Simulation summary

Calculations on an Y3C2(1 3 0) slab in C2/m with DFT (r2SCAN) yield a work function of 2.60 eV. With DFT (r2SCAN), we obtain for a Zr2MnFe3(10-10) slab in P63/mmc a work function of 3.68 eV. With DFT (r2SCAN), we obtain for Mn5Ga2Si in I4/mmm a volume of 12.8 Å³/atom. Calculations on a ZrCr2(1 1 0) slab in Cmcm with DFT (r2SCAN) yield a surface energy of 2.01 J/m2. Calculations on monoclinic Ga2S3 in Cc with derived from DFT (r²SCAN) yield a band gap of the r2SCAN run from which G0W0 starts of 2.30 eV. With DFT (r2SCAN), we obtain for GdCr2Ge2C in P4/mmm a net magnetic moment of 0.00 μB/atom. Calculations on FeCo3B4 in Pm with DFT (r2SCAN) yield a shear modulus of 157 GPa and a Young's modulus of 399 GPa. Calculations on Mg8ZnN6 in Fmmm with DFT (r2SCAN) yield a shear modulus of 28 GPa and a Young's modulus of 77 GPa. Calculations on Mn2Ni in I4/mmm with DFT (r2SCAN) yield a largest atomic moment of 3.72 μB, a magnetisation of 0.00 T, a size of the spin polarisation at Fermi level of 0.00 % and a lead of parallel spins over the best other order of -137 meV per magnetic atom. Calculations on the (103) surface of CdSiSb2 in I-42d with r²SCAN+rVV10 yield a surface energy of 0.66 J/m2. Calculations on SiSe in Pnma with DFT (r2SCAN) yield a volume of 23.1 Å³/atom. Calculations on CuHg2BS4 in I-4 with hybrid DFT (HSE06) yield a computed least direct gap of 1.25 eV. Calculations on the (21-32) surface of V5Si3N in P63/mcm with DFT (r2SCAN) yield a work function of 4.21 eV. Calculations on the (001) surface of MgNi2Si2 in I4/mmm (no spin) with DFT (r2SCAN) yield a surface energy of 1.43 J/m2. Calculations on Zr2NbC3 in Immm with DFT (r2SCAN) yield a bulk modulus of 258 GPa. With hybrid DFT (HSE06), we obtain for AgIn3As2Se2 in P-4m2 a computed least direct gap of 0.49 eV. Calculations on Mg8PdPt2 in C2/m with DFT (r2SCAN) yield a net magnetic moment of 0.00 μB/atom. With r²SCAN+rVV10, we obtain for a Ga2AlPSe3(0 0 1) slab in Cm a surface energy of 0.66 J/m2. Calculations on MgSnN2 in Pmc21 with DFT (r2SCAN) yield a net magnetic moment of 0.00 μB/atom. Calculations on Cs2CdSnTe4 in I-42m with r²SCAN+rVV10 yield a shear modulus of 11 GPa and a Young's modulus of 27 GPa. With a photovoltaic cell's simulation (drift-diffusion from r²SCAN and HSE06, with an input set by hand), we obtain for Ba3In2O6 in I4/mmm (light: lamp, lifetime: 1, gap: HSE06, bands: semilocal, shift: 0.14) (remark: with an input set by hand) a cell efficiency under the lamp of 0.38 %, an open-circuit voltage under the lamp of 1.08 V, a short-circuit current per watt under the lamp of 4 mA/W and a fill factor under the lamp of 81 %. Calculations on La3Mn2S6Br in P21 with DFT (r2SCAN) yield a density of 4.53 g/cm³, an energy above competing phases of 81 meV/atom and a cohesive energy of 5.06 eV/atom. With r²SCAN+rVV10, we obtain for anti-Ruddlesden-Popper Ba4Sb2O in I4/mmm a bulk modulus of 40 GPa. Calculations on Sc2IrO6 in P42/mnm (double counting: following, bands: r2scan, kelvin: 600) with r²SCAN+DMFT at 600 K with no U on the anions yield a magnetic ions' share of the states at the poorer edge of the gap by DMFT, taken as 0 if there is no gap or a wide band sets it of 0.00 %.